r²SCAN gives Cu3Au3Ga (space group P63/m, hexagonal) an occupation n_4p per Ga atom of 2.8 and a centre of gravity of the occupied Ga 4p states with respect to the Fermi energy of -4.09 eV.
r2SCAN+rVV10 predicts that BiAsN (space group Cm) has an occupation n_6s per Bi atom of 1.9, a mean energy of the filled bismuth 6s states measured from the valence band edge of -11.01 eV, an occupation n_6p per Bi atom of 2.8, a mean energy of the filled bismuth 6p states measured from the valence band edge of -2.85 eV, an occupation n_4s per As atom of 1.8 and a mean energy of the filled arsenic 4s states measured from the valence band edge of -10.53 eV.
r2SCAN+rVV10 predicts that C18H10F4 (space group P-1) has an occupation n_2p per C atom of 2.7, a mean energy of the filled carbon 2p states measured from the valence band edge of -5.35 eV, an occupation n_1s per H atom of 0.7, a mean energy of the filled hydrogen 1s states measured from the valence band edge of -6.42 eV, an occupation n_2p per F atom of 5.3 and a mean energy of the filled fluorine 2p states measured from the valence band edge of -6.50 eV.
r2SCAN+U predicts that Mg3CoO4 (space group Cmmm, orthorhombic) has an occupation n_3d per Co atom of 7.2, a mean energy of the filled cobalt 3d states measured from the valence band edge of -2.48 eV, an occupation n_2p per O atom of 5.5 and a mean energy of the filled oxygen 2p states measured from the valence band edge of -2.90 eV.
r2SCAN+U gives Mn2O(PO4) (space group C2/c, monoclinic) an occupation n_3d per Mn atom of 5.0, a mean energy of the filled manganese 3d states measured from the valence band edge of -3.14 eV, an occupation n_3p per P atom of 1.0, a mean energy of the filled phosphorus 3p states measured from the valence band edge of -6.54 eV, an occupation n_2p per O atom of 5.1 and a mean energy of the filled oxygen 2p states measured from the valence band edge of -4.18 eV.
r2SCAN+U+rVV10 gives Cs2FeBr4 (space group P-1, triclinic) an occupation n_5p per Cs atom of 6.0, a mean energy of the filled cesium 5p states measured from the valence band edge of -7.37 eV, an occupation n_3d per Fe atom of 6.2, a mean energy of the filled iron 3d states measured from the valence band edge of -3.68 eV, an occupation n_4p per Br atom of 5.7 and a mean energy of the filled bromine 4p states measured from the valence band edge of -1.88 eV.
r²SCAN gives Na6SeO6 (space group R-3, rhombohedral) an occupation n_4p per Se atom of 1.5, a mean energy of the filled selenium 4p states measured from the valence band edge of -5.35 eV, an occupation n_2p per O atom of 5.1 and a mean energy of the filled oxygen 2p states measured from the valence band edge of -1.63 eV.
r²SCAN predicts that Ca3MgIn (space group Cmcm, orthorhombic) has an occupation n_5s per In atom of 1.7, a centre of gravity of the occupied In 5s states with respect to the Fermi energy of -5.20 eV, an occupation n_5p per In atom of 3.7 and a centre of gravity of the occupied In 5p states with respect to the Fermi energy of -1.29 eV.